r2SCAN+rVV10+SOC gives Mo2Re2S5TeSe2 (Pm) a N(E) within ~0.4 eV of EF of 0.421 states/eV per atom.

HSE06 hybrid DFT gives V6MoSi (Pm-3, cubic) a N(E) within ~0.4 eV of EF of 0.590 states/eV per atom.

DFT (PBEsol) gives a Mo_V center in A15 V3Ge (4.17% Mo) a N(E) within ~0.4 eV of EF of 1.234 states/eV per atom.

optPBE-vdW gives a Fe_Mn center in MnCo3Se4 (P-43m, cubic) (1 in 4) a N(E) within ~0.4 eV of EF of 0.973 states/eV per atom, a spin polarisation in the vicinity of the Fermi level of -4.07 % and a max. atomic spin moment ms of 1.538 Bohr magnetons.

r2SCAN+SOC gives a Pt_Si center in FeB-type titanium monosilicide (Pnma, orthorhombic) (1 in 16) a N(E) within ~0.4 eV of EF of 0.481 states/eV per atom.

r2SCAN+SOC gives a Si_B center in CaInB2O6 (R-3, rhombohedral) (1 in 8) a N(E) within ~0.4 eV of EF of 0.443 states/eV per atom.

HSE06+D3(BJ) predicts that a Ru_Ta center (site 2 of 2) in 4Hb-tantalum(IV) selenide (1 in 12) has a N(E) within ~0.4 eV of EF of 0.311 states/eV per atom.

HSE06 hybrid DFT gives a Ge_Bi center in LaBiRu2O6 (R3, rhombohedral) (1 in 4) (remark: doubtful: the cells may be in different spin or electronic states, so their differences needn't come from the stated change) a N(E) within ~0.4 eV of EF of 0.275 states/eV per atom.

AM05 predicts that an In_Al center (site 3 of 5) in titanium trialuminide (I4/mmm, tetragonal) (8.33% In) has a N(E) within ~0.4 eV of EF of 0.399 states/eV per atom.

r2SCAN+SOC gives Mg3Pd2AuGa3 (P-62m) (remark: doubtful) a N(E) within ~0.4 eV of EF of 0.287 states/eV per atom.

DFT (PBEsol) predicts that a neutral Vac_Ba center in Ba2Au5Ge3 (P-4m2, tetragonal) (30-atom cell) has a N(E) within ~0.4 eV of EF of 0.361 states/eV per atom.

DFT (PBEsol) gives TiHf2NbO8 (Cmmm, orthorhombic) (remark: doubtful: the moment doesn't fit the electron count, so bands are partly filled on this k-mesh) a N(E) within ~0.4 eV of EF of 0.441 states/eV per atom, a spin polarisation in the vicinity of the Fermi level of 39.37 % and a max. atomic spin moment ms of 0.361 Bohr magnetons.

SCAN+rVV10 predicts that a neutral Sn_Ti center (11-fold site) in Ti6GaSn2 (P31m, trigonal) (27-atom cell) has a N(E) within ~0.4 eV of EF of 0.849 states/eV per atom.

DFT-LDA predicts that Mo3PtS4Te4 (R3m, rhombohedral) has a N(E) within ~0.4 eV of EF of 0.371 states/eV per atom.

OFR2 predicts that a neutral Se_Te center (site 1 of 2) in ordered Sc3SiTe1.5Se0.5 (P-1, triclinic) (36-atom cell) has a N(E) within ~0.4 eV of EF of 0.382 states/eV per atom.

DFT (PBEsol) predicts that a Pd_Ag center in ScAgGa (P-6m2, hexagonal) (25% Pd) has a N(E) within ~0.4 eV of EF of 0.623 states/eV per atom.